Simulation summary

Formula; System; Theory; Result
4H-SiC; F_i defect; DD-RSH-CAM; "nearest-neighbour F–C distance, charge state +1 1.46 angstrom; nearest-neighbour F–Si distance, charge state -1 1.86 angstrom"
diamond (C); F_i defect; DD-RSH-CAM; "nearest-neighbour F–C distance, charge state +1 1.31 angstrom; nearest-neighbour F–C distance, charge state 0 1.25 angstrom; nearest-neighbour F–C distance, charge state -1 1.24 angstrom"